DFT results

the gas-phase dissociation GeCl3(NMe2)⁺ → GeCl3⁺ + NMe2 was studied in ωB97M-V//ωB97X-D3(BJ) (remark: not checked against measurements), where its ΔE_diss(0 K) equals 3.07 eV. Within ωB97M-V//ωB97X-D3(BJ), the gas-phase dissociation Ir(C5Me5)(C2H4)2⁺ → Ir(C2H4)2 + C5Me5⁺ (remark: not checked against measurements) is found to have a ΔE_diss(0 K) of 4.27 eV. the separation of the isolated, weakly bound cluster anion InCl3(OH2)⁻ into InCl2(OH2) and Cl⁻ was studied in ωB97M-V//ωB97X-D3(BJ) (remark: not checked against measurements), where its ΔE_diss(0 K) equals 2.28 eV. the gas-phase dissociation RuHF3⁺ → RuHF2⁺ + F was studied in ωB97M-V//ωB97X-D3(BJ) (remark: not checked against measurements), where its ΔE_diss(0 K) equals 3.14 eV. Within ωB97M-V//ωB97X-D3(BJ), the gas-phase dissociation NHiPr⁻ → MeCH=NH + CH3⁻ (parent molecule: isopropylaminyl radical) (remark: not checked against measurements) is found to have a ΔE_diss(0 K) of 1.34 eV. Within ωB97M-V//ωB97X-D3(BJ), the gas-phase dissociation RhF6⁺ (in loosely held pieces) → RhF5⁺ + F (remark: not checked against measurements; far from the other functionals) is found to have a ΔE_diss(0 K) of 1.23 eV. the dissociation of gaseous MgI2⁺ into MgI and I⁺ was studied in ωB97M-V//ωB97X-D3(BJ) (remark: not checked against measurements), where its ΔE_diss(0 K) equals 4.09 eV. the gas-phase dissociation Ru(CO)4(CNMe)⁻ (in loosely held pieces) → Ru(CO)4⁻ + CNMe (CNMe: methyl isocyanide) was studied in ωB97M-V//ωB97X-D3(BJ) (remark: not checked against measurements), where its ΔE_diss(0 K) equals 0.41 eV. Within ωB97M-V//ωB97X-D3(BJ), the gas-phase dissociation RhH(PF3)4⁻ → Rh(PF3)4 + H⁻ (remark: not checked against measurements) is found to have a ΔE_diss(0 K) of 3.49 eV. the gas-phase dissociation Ru(acac)2(CO)⁻ → Ru(acac)(CO) + acac⁻ (acac: acetylacetonato) was studied in ωB97M-V//ωB97X-D3(BJ) (remark: not checked against measurements), where its ΔE_diss(0 K) equals 2.06 eV. Within ωB97M-V//ωB97X-D3(BJ), the gas-phase dissociation WCl5(NHMe2)⁻ → WCl4(NHMe2) + Cl⁻ (remark: not checked against measurements) is found to have a ΔE_diss(0 K) of 2.37 eV. Within ωB97M-V//ωB97X-D3(BJ), the gas-phase dissociation TiCl2(OEt)⁺ → TiCl(OEt)⁺ + Cl (remark: not checked against measurements) is found to have a ΔE_diss(0 K) of 3.53 eV. the Mo(CO)3 + PF3⁺ product channel in the gas-phase dissociation of Mo(CO)3(PF3)⁺ was studied in ωB97M-V//ωB97X-D3(BJ) (remark: not checked against measurements; far from the other functionals), where its ΔE_diss(0 K) equals 4.99 eV. the gas-phase dissociation MoMeCl3⁺ → MoMeCl2 + Cl⁺ was studied in ωB97M-V//ωB97X-D3(BJ) (remark: not checked against measurements), where its ΔE_diss(0 K) equals 8.14 eV. Within ωB97M-V//ωB97X-D3(BJ), the gas-phase dissociation BMe(NH3)⁺ → BMe⁺ + NH3 (remark: not checked against measurements) is found to have a ΔE_diss(0 K) of 3.21 eV. BCl2I⁺ → BCl2⁺ + I (gas phase) was studied in ωB97M-V//ωB97X-D3(BJ) (remark: not checked against measurements), where its ΔE_diss(0 K) equals 0.92 eV.